Computed values

r2SCAN meta-GGA gives Pt4Zn (I4/m) a density of 18.77 g/cm³, an average nearest-neighbour interatomic distance of 2.716 Å, a unit-cell edge length a of 6.162 Å, a cell length c of 3.940 Å and a mean distance between the zinc site and the 12 closest atoms of 2.761 Å.
r2SCAN meta-GGA gives BeN2OZn3 (P4/mmm) a density of 5.844 g/cm³, an average nearest-neighbour interatomic distance of 1.838 Å, a unit-cell edge length a of 3.074 Å, a cell length c of 7.495 Å and an average Zn-site bond length (first coordination sphere) of 2.164 Å.
r2SCAN meta-GGA predicts that Al6Cu2FeRu3 (I4mm) has a density of 6.939 g/cm³, an average nearest-neighbour interatomic distance of 2.522 Å, a unit-cell edge length a of 4.257 Å, a cell length c of 17.11 Å, a Fe–neighbour distance averaged over the 14 closest atoms of 2.715 Å and a Ru–neighbour distance averaged over the 14 closest atoms of 2.727 Å.
r2SCAN meta-GGA predicts that MoPdW2 (P4/mmm) has a density of 15.19 g/cm³, an average nearest-neighbour interatomic distance of 2.725 Å, a unit-cell edge length a of 3.272 Å, a cell length c of 5.821 Å and a mean distance between the tungsten site and the 14 closest atoms of 2.912 Å.
r2SCAN meta-GGA gives Se4SnSr3 (Cmmm) a density of 4.786 g/cm³, an average nearest-neighbour interatomic distance of 3.104 Å, a unit-cell edge length a of 8.816 Å, a b-axis lattice constant of 12.46 Å, a cell length c of 4.405 Å and a mean distance between the strontium site and the 6 closest atoms of 3.124 Å.
r2SCAN meta-GGA gives TaNi2B4 (Immm) a density of 9.451 g/cm³, an average nearest-neighbour interatomic distance of 1.937 Å, a unit-cell edge length a of 3.028 Å, a b-axis lattice constant of 3.182 Å, a cell length c of 12.46 Å and a mean distance between the nickel site and the 7 closest atoms of 2.194 Å.
DFT (PBEsol) gives AlAs3In2 (Cm) a density of 6.120 g/cm³, an average nearest-neighbour interatomic distance of 2.621 Å, a unit-cell edge length a of 5.562 Å, a b-axis lattice constant of 5.557 Å, a cell length c of 8.451 Å and a lattice angle β of the conventional cell of 90.07 deg.
r2SCAN meta-GGA gives TaNbMo3 (I4mm) a density of 11.34 g/cm³, an average nearest-neighbour interatomic distance of 2.746 Å, a unit-cell edge length a of 3.198 Å, a cell length c of 16.09 Å and a mean distance between the niobium site and the 8 closest atoms of 2.791 Å.
r2SCAN meta-GGA gives Se3Sr4Te (P4/mmm) a density of 4.544 g/cm³, an average nearest-neighbour interatomic distance of 3.136 Å, a unit-cell edge length a of 4.525 Å, a cell length c of 12.76 Å and a mean distance between the tellurium site and the 6 closest atoms of 3.232 Å.
r2SCAN meta-GGA predicts that AgCuP2Sr2 (P-6m2) has a density of 5.111 g/cm³, an average nearest-neighbour interatomic distance of 2.718 Å, a unit-cell edge length a of 4.272 Å, a cell length c of 8.398 Å and a mean distance between the copper site and the 3 closest atoms of 2.467 Å.
r2SCAN meta-GGA predicts that As2Hg (Pna2_1) has a density of 7.040 g/cm³, an average nearest-neighbour interatomic distance of 2.481 Å, a unit-cell edge length a of 10.33 Å, a b-axis lattice constant of 5.792 Å, a cell length c of 5.524 Å and an As–neighbour distance averaged over the 2 closest atoms of 2.436 Å.
r2SCAN meta-GGA predicts that K3RbSeTe (R3m) has a density of 2.629 g/cm³, an average nearest-neighbour interatomic distance of 3.399 Å, a unit-cell edge length a of 5.684 Å, a cell length c of 27.72 Å, a Rb–neighbour distance averaged over the 4 closest atoms of 3.496 Å and a K–neighbour distance averaged over the 4 closest atoms of 3.470 Å.
r2SCAN meta-GGA gives HgIn4P4Se (R3m) a density of 5.428 g/cm³, an average nearest-neighbour interatomic distance of 2.545 Å, a unit-cell edge length a of 4.196 Å, a cell length c of 51.92 Å and a mean distance between the phosphorus site and the 4 closest atoms of 2.555 Å.
r2SCAN meta-GGA predicts that Ba3Zn2Sb4 (C2/m) has a density of 5.629 g/cm³, an average nearest-neighbour interatomic distance of 3.014 Å, a unit-cell edge length a of 17.93 Å, a b-axis lattice constant of 4.778 Å, a cell length c of 7.719 Å and a lattice angle β of the conventional cell of 113.3 deg.
r2SCAN meta-GGA gives KTlSSe (I212121) a density of 4.590 g/cm³, an average nearest-neighbour interatomic distance of 2.731 Å, a unit-cell edge length a of 7.460 Å, a b-axis lattice constant of 7.539 Å, a cell length c of 9.123 Å and a mean distance between the potassium site and the 4 closest atoms of 3.225 Å.
DFT (PBEsol) gives Mg10GdY (C2/m) a density of 2.804 g/cm³, an average nearest-neighbour interatomic distance of 3.140 Å, a unit-cell edge length a of 9.165 Å, a b-axis lattice constant of 9.526 Å, a cell length c of 7.016 Å and a lattice angle β of the conventional cell of 108.9 deg.